Computed values

Q: What does CCSD(T)//ωB97X-D3(BJ) give for the electron-attachment-induced fragmentation of vapor-phase YCl2Br into YClBr⁻ and neutral Cl (remark: not checked against measurements)?
A: The E_th (thermochemical, 0 K) is 3.60 eV.

Q: What does CCSD(T)//ωB97X-D3(BJ) give for the electron-induced heterolytic cleavage SiFClI2 → SiClI2⁺ + F⁻ in the gas phase (remark: not checked against measurements)?
A: The E_th (thermochemical, 0 K) is 10.35 eV.

Q: What does r2SCAN-D4//ωB97X-D3(BJ) give for the electron-attachment-induced fragmentation of vapor-phase NiHI into NiI⁻ and neutral H (remark: not checked against measurements; an electronic state is unsure; a ground state's spin is unsure)?
A: The E_th (thermochemical, 0 K) is 0.93 eV.

Q: What does CCSD(T)//ωB97X-D3(BJ) give for the gas-phase dissociative ionization e⁻ + SiEt(NMe2) → Si(NMe2)⁺ + C2H5 + 2 e⁻ (remark: not checked against measurements)?
A: The E_th (thermochemical, 0 K) is 9.29 eV.

Task: estimate the B2GP-PLYP-D3(BJ)//ωB97X-D3(BJ) result for the electron-induced heterolytic cleavage POBr2 → POBr⁺ + Br⁻ in the gas phase (remark: not checked against measurements).
Answer: E_th (thermochemical, 0 K) 8.43 eV

Q: What does B2GP-PLYP-D3(BJ)//ωB97X-D3(BJ) give for the gas-phase dissociative electron attachment e⁻ + Ge(hmds) → Ge⁻ + hmds (hmds: bis(trimethylsilyl)amido) (remark: not checked against measurements)?
A: The E_th (thermochemical, 0 K) is 2.78 eV.

Q: What does B2GP-PLYP-D3(BJ)//ωB97X-D3(BJ) give for the gas-phase dissociative electron attachment e⁻ + SeCl(SMe) → Se(SMe)⁻ + Cl (remark: not checked against measurements)?
A: The E_th (thermochemical, 0 K) is 0.52 eV.

Q: What does PBE0-D3(BJ)//ωB97X-D3(BJ) give for H⁻ formation via the gas-phase ion-pair process AsH + e → H⁻ + As⁺ + e (remark: not checked against measurements; an atom's spin-orbit lowering may be too small)?
A: The E_th (thermochemical, 0 K) is 11.97 eV.

Q: What does ωB97M-V//ωB97X-D3(BJ) give for the gas-phase dissociative ionization e⁻ + Ir(hfac)(C2H4) → Ir(hfac) + C2H4⁺ + 2 e⁻ (hfac: hexafluoroacetylacetonato) (remark: not checked against measurements)?
A: The E_th (thermochemical, 0 K) is 12.70 eV.

Task: estimate the PBE0-D3(BJ)//ωB97X-D3(BJ) result for the gas-phase dissociative electron attachment e⁻ + SbH2(OMe) → SbH2⁻ + OCH3 (remark: not checked against measurements).
Answer: E_th (thermochemical, 0 K) 1.24 eV

Task: estimate the CCSD(T)//ωB97X-D3(BJ) result for the electron-attachment-induced cleavage of vapor-phase InFCl2 into neutral InFCl and the atomic chlorine anion (remark: not checked against measurements).
Answer: E_th (thermochemical, 0 K) 0.13 eV

Task: estimate the PBE0-D3(BJ)//ωB97X-D3(BJ) result for the gas-phase dissociative electron attachment e⁻ + ScCl3(OMe2) → ScCl2(OMe2)⁻ + Cl (remark: not checked against measurements; a ground state's spin is unsure).
Answer: E_th (thermochemical, 0 K) 4.97 eV

Task: estimate the ωB97M-V//ωB97X-D3(BJ) result for the gas-phase dissociative ionization e⁻ + B(CH2SiMe3)Cl2 → BCl2 + CH2SiMe3⁺ (rearranged) + 2 e⁻ (remark: not checked against measurements).
Answer: E_th (thermochemical, 0 K) 11.09 eV

Q: What does CCSD(T)//ωB97X-D3(BJ) give for the electron-attachment-induced cleavage of vapor-phase CF2BrI into neutral CF2I and the atomic bromine anion (remark: not checked against measurements)?
A: The E_th (thermochemical, 0 K) is -0.59 eV.

Q: What does ωB97M-V//ωB97X-D3(BJ) give for the gas-phase ion-pair formation e⁻ + BCl3(NMe3) → BCl3⁻ + NMe3⁺ + e⁻ (remark: not checked against measurements)?
A: The E_th (thermochemical, 0 K) is 8.65 eV.

Task: estimate the r2SCAN-D4//ωB97X-D3(BJ) result for the gas-phase dissociative ionization e⁻ + PEt → P + C2H5⁺ + 2 e⁻ (remark: not checked against measurements).
Answer: E_th (thermochemical, 0 K) 10.80 eV

Q: What does r2SCAN-D4//ωB97X-D3(BJ) give for the gas-phase dissociative electron attachment e⁻ + AlMe3(NMe3) → AlMe3⁻ + NMe3 (remark: not checked against measurements)?
A: The E_th (thermochemical, 0 K) is 1.11 eV.

Task: estimate the CCSD(T)//ωB97X-D3(BJ) result for the gas-phase electron-impact dissociative ionization e + AuCl(CO) → AuCl⁺ + CO + 2e (remark: not checked against measurements).
Answer: E_th (thermochemical, 0 K) 12.66 eV

Task: estimate the B2GP-PLYP-D3(BJ)//ωB97X-D3(BJ) result for the gas-phase dissociative electron attachment e⁻ + Zr(CH2Ph)Cl3 → ZrCl3⁻ + CH2Ph (remark: not checked against measurements; a ground state's spin is unsure; spin-contaminated).
Answer: E_th (thermochemical, 0 K) 1.70 eV

Q: What does ωB97M-V//ωB97X-D3(BJ) give for the gas-phase dissociative ionization e⁻ + CF2=CFCH=CH2 → C2F3 + C2H3⁺ + 2 e⁻ (parent molecule: 1,1,2-trifluoro-1,3-butadiene)?
A: The E_th (thermochemical, 0 K) is 13.82 eV.

Task: estimate the B2GP-PLYP-D3(BJ)//ωB97X-D3(BJ) result for the electron-attachment-induced cleavage of vapor-phase NbO2(OH) into neutral NbO(OH) and the atomic oxygen anion (remark: not checked against measurements).
Answer: E_th (thermochemical, 0 K) 5.56 eV

Task: estimate the PBE0-D3(BJ)//ωB97X-D3(BJ) result for the gas-phase dissociative electron attachment e⁻ + TaO → Ta + O⁻ (remark: not checked against measurements; includes a large, rough spin-orbit shift; an atom's spin-orbit lowering may be too small).
Answer: E_th (thermochemical, 0 K) 6.39 eV

Task: estimate the ωB97M-V//ωB97X-D3(BJ) result for the In(NH2)⁺ + NH2⁻ channel in the electron-impact ion-pair dissociation of gas-phase In(NH2)2 (remark: not checked against measurements).
Answer: E_th (thermochemical, 0 K) 8.44 eV

Q: What does PBE0-D3(BJ)//ωB97X-D3(BJ) give for the electron-induced heterolytic cleavage YCl2I → YCl2⁺ + I⁻ in the gas phase (remark: not checked against measurements)?
A: The E_th (thermochemical, 0 K) is 7.44 eV.